Calculated properties

OFR2 gives Hf4Sb2AsP [P-3m1] a formation energy of -1.0 eV per atom. mBEEF gives K2TlInSb2 [Cm] (remark: doubtful: the gap is so narrow that the bands may be crossed or inverted) a computed band gap of 0.1 eV. PBEsol+DMFT gives Cr3AgSe8 [C2/m] a largest lasting moment of a d shell in the paramagnet of 3.157 μB and a largest instantaneous moment of a d shell of 3.401 μB. r2SCAN predicts that LiIn5S4Se4 [P-42m] (+1% uniaxial strain along [110]) has a lattice constant a of 5.729 Å, a lattice constant c of 11.53 Å, a density of 4.498 g/cm³, a mean distance to the nearest neighbour of 2.502 Å, a shortest distance from Li to its first shell of neighbours of 2.441 Å and a longest distance from Li to its first shell of neighbours of 2.445 Å. vdW-DF2 gives WTaSSe3 [C2/m] a density of states within about 0.4 eV of the Fermi level of 0.514 states/eV per atom. GW (G₀W₀@r2SCAN) gives AlSe [P6_3mc] a computed band gap of 2.2 eV. PET-MAD-S 1.6 (machine-learned potential) predicts that In5P3As2 [C2] has a formation energy of -0.4 eV per atom. HSE06+D3(BJ) gives C18H12N6NiS4 [P-1] a computed smallest direct gap of 2.117 eV. rVV10 predicts that C10H6Ga2F4N4 [C2/m] has a computed band gap of 3.7 eV. r2SCAN predicts that LaAuZn [Pnma] has a density of states within about 0.4 eV of the Fermi level of 0.665 states/eV per atom. MS2 gives HfNi5As [P4/mmm] a density of states within about 0.2 eV of the Fermi level of 0.485 states/eV per atom. PET-OMat-S+D3(BJ) (machine-learned potential) gives Be4HgTe5 [I-4m2] a formation energy of -0.2 eV per atom.